SrHf$_4$N$_6$ (No. 63) by HSE06 => calculated lowest direct bandgap 1.35 eV, calculated band gap with SOC 1.34 eV
Gd$_2$W$_3$O$_{12}$ (No. 60) by HSE06 => calculated lowest direct bandgap 6.24 eV
BiNiO(AsO$_4$) (No. 2) by r²SCAN+U+rVV10 => calculated lowest direct bandgap 3.54 eV
double perovskite Cs$_2$AgScBr$_6$ by HSEsol => calculated lowest direct bandgap 4.31 eV, D$_{calc}$ 4.61 g/cc, energy above the convex hull of competing phases 4 meV atom⁻¹